Computed values

r²SCAN run on Cu2CdSiTeS3 in Cm, (110)-oriented surface, terminated by half a plane of Cd, with S beneath, from the bulk band edges finished: EA = 4.20 eV
HSE06 run on Cs2Bi2MnS5 in Pnma, (100)-oriented surface, Cs-terminated, with Cs and S beneath, from the bulk band edges finished: EA = 0.51 eV
r²SCAN run on BaBiO2I in Cmcm, (130)-oriented surface, BaBiO2I-terminated, with BaBiO2I beneath, from the bulk band edges finished: EA = 1.89 eV
HSE06 run on double perovskite NiMnSc2O6, (001)-oriented surface, terminated by half a plane of Sc2O2, with O beneath, from the bulk band edges finished: EA = 2.32 eV
r²SCAN run on La2Te4O11 in C2/c, (201)-oriented surface, O-terminated, with Te beneath, from the bulk band edges finished: EA = 2.40 eV
HSE06 run on AgAlTeSe in Cc, (11-1)-oriented surface, Se-terminated, with Al beneath, from the bulk band edges finished: EA = 3.82 eV
HSE06 run on Sr2Zn2Sb2O in P6_3/mmc, (0001)-oriented surface, SrO-terminated, with Zn beneath, from the bulk band edges finished: EA = 1.03 eV
r2SCAN+rVV10 run on Ba3BPS7 in Pnma, (102)-oriented surface, terminated by 2 S, with Ba2S2 beneath, from the bulk band edges finished: EA = 2.48 eV
r²SCAN run on marcasite-type NiSe2, (110)-oriented surface, Se-terminated, with Se and 2 Ni beneath, from the bulk band edges finished: EA = 5.45 eV
HSE06 run on Zr3WN6 in Cmc21, (130) surface, ending in N over Zr and N, from the bulk band edges finished: EA = 2.97 eV
HSE06 run on Sr2SnS5 in P2_12_12, (041)-oriented surface, terminated by S (out of SnS5), with Sr4S3, 2 S, SnS4 (out of SnS5) and Sn beneath, from the bulk band edges finished: EA = 3.83 eV
r2SCAN+rVV10 run on ordered In0.875Ga0.125P in F-43m, (110)-oriented surface, P-terminated, with In4P2 beneath, from the bulk band edges finished: EA = 4.35 eV
HSE06 run on RbAuSe in Cmcm, (010)-oriented surface, Se-terminated, with Rb beneath, from the bulk band edges finished: EA = 2.14 eV
HSE06 run on Na5CoO2S in P4/mmm, (100)-oriented surface, Na3CoO2-terminated, with Na2S beneath, from the bulk band edges finished: EA = 1.74 eV
HSE06 run on Y2MgMnO6 in C2/m, (31-1) surface, ending in 2 O over O, from the bulk band edges finished: EA = 3.25 eV
HSE06 run on Na2Zn(OH)4 in P2_1/c, (010)-oriented surface, H-terminated, with Na, H (out of OH2), O, OH (out of OH2) and OH beneath, from the bulk band edges finished: EA = 0.50 eV
r²SCAN run on ordered Cu2Hg0.6Zn0.4SnS4 in C2, (20-1)-oriented surface, S-terminated, with Zn beneath, from the bulk band edges finished: EA = 5.47 eV
HSE06 run on BaTaF7 in Pa-3, (100)-oriented surface, F-terminated, with F, F (out of TaF), F, Ta (out of TaF) and F beneath, from the bulk band edges finished: EA = 4.08 eV
r2SCAN+rVV10 run on WMo3Se8 in P-6m2, (0001) surface, ending in Se over Mo, Se, Se and W, from the bulk band edges finished: EA = 4.17 eV
HSE06 run on Ca2GaRuO6 in P21/c, (10-1) surface, ending in 2 O over O, from the bulk band edges finished: EA = 4.40 eV
r2SCAN+U run on monoclinic WO2 in P21/c, (100) surface, ending in O over W, from the bulk band edges finished: EA = 3.86 eV
HSE06 run on KNa2P3O9 in P-1, (100) surface, ending in O over KO2, from the bulk band edges finished: EA = 0.81 eV
HSE06 run on Cs3As5O9 in P31m, (11-20)-oriented surface, As-terminated, with O beneath, from the bulk band edges finished: EA = 1.92 eV
HSE06 run on L-SbOF in Pnma, (001) surface, ending in Sb over O, from the bulk band edges finished: EA = 1.37 eV
HSE06 run on Zn2SnSiAs4 in I-4, (110) surface, ending in ZnSnAs2 over As, from the bulk band edges finished: EA = 3.90 eV
HSE06 run on TlCuHfS3 in Cmcm, (010)-oriented surface, Tl-terminated, with 2 S beneath, from the bulk band edges finished: EA = 2.90 eV
r2SCAN+rVV10 run on ordered Mg0.25Hg0.25Cd0.5Se in I-42m, (110)-oriented surface, MgHgSe2-terminated, with Cd2Se2 beneath, from the bulk band edges finished: EA = 4.92 eV
r²SCAN run on SrSiS3 in C2/m, (001)-oriented surface, SrS3-terminated, with 2 Si beneath, from the bulk band edges finished: EA = 2.28 eV
r2SCAN+rVV10 run on SrCaZnSb2 in Cmc2_1, (100)-oriented surface, SrCaZnSb2-terminated, with SrCaZnSb2 beneath, from the bulk band edges finished: EA = 3.33 eV
HSE06 run on MgZn2S3 in Cmc2_1, (010)-oriented surface, MgZn2S3-terminated, with MgZn2S3 beneath, from the bulk band edges finished: EA = 3.09 eV
HSE06 run on Ni(BF4)F in C2/c, (100)-oriented surface, F-terminated, with NiBF3 beneath, from the bulk band edges finished: EA = 3.41 eV
HSE06 run on LiNbF6 in R-3, (10-14)-oriented surface, terminated by half a plane of F, with half a plane of F and LiNbF2 beneath, from the bulk band edges finished: EA = 4.39 eV